Computed values

Compound & Space group & Functional & Result \\
\hline
tetragonal B4 V1 W2 & P42/mmc, #131 & r²SCAN & largest atomic moment 0.38 μB; magnetisation 0.00 T; size of the spin polarisation at Fermi level 0.0 %; lead of parallel spins over the best other order -6 meV per magnetic atom \\
tetragonal Cu3 Te2 (001) & P4/nmm, #129 & r²SCAN & surface energy 0.07 J/m² \\